According to DFT-r2SCAN, an O atom (bonded to 2 Ga and 1 Zn; 2.89 Å from the defect) at interstitial H (charge -1; as H on metal; nearest metals Zn at 1.7 Å, Zn at 1.8 Å, In at 2.2 Å, Zn at 2.5 Å and In at 3.2 Å) in amorphous InGaZnO4 (remark: not checked against measurements; a learned potential made the glass; usually not the lowest form at this charge; without the cell's charged background, about 0.2 eV higher per unit of positive charge; with the core hole its sign may differ) has an initial-state O 1s binding-energy shift (relative to its element's mean in the defect-free film) of 0.14 eV and an initial-state O 1s binding-energy shift (relative to the same atom without the defect) of 0.04 eV.